Within rev-vdW-DF2, beta-HfNI is found to have a total magnetic moment per atom of 0.00 μ_B/atom.
PbBr2 (P-3m1) was studied in r2SCAN+rVV10, where its crystallographic density Dx equals 5.76 g/cc, its formation energy ΔEcp relative to the most competing phases equals 40 meV atom⁻¹ and its cohesive energy Ec equals 3.02 eV/atom. In the lab, PbBr2 (Pnma) shows a density of 6.66 g/cm³ (given as specific gravity) and a cohesive energy of 2.404 eV per atom.
americium iron carbide (AmFeC2) (Amm2) was studied in r2SCAN meta-GGA, where its total magnetic moment per atom equals 1.21 μ_B/atom.
Within r2SCAN+rVV10, cesium calcium arsenide (CsCaAs) (Pnma) is found to have a total magnetic moment per atom of 0.00 μ_B/atom.
SiHMeCl2, 300 °C was studied in B3LYP-D3(BJ) saddle energies with OrbMol vibrations in transition-state theory and a hole-coating simulation, where its base-10 logarithm of the exposure in Pa·s needed to coat the hole equals 1.39.
Within r2SCAN meta-GGA, LiAlF4 (P21/c) is found to have a computed minimum direct band gap of 8.80 eV.
YNbSi (P4/nmm) (compare: mixture) was studied in PBEsol against the same mixture, where its PBEsol energy relative to the mixture of competing phases equals -16 meV atom⁻¹.
A (10-10)-oriented surface of zirconium molybdenum aluminum boride (Zr3Mo2Al3B) (P63/mcm) was studied in r2SCAN meta-GGA, where its γ_surf equals 1.98 J/m2.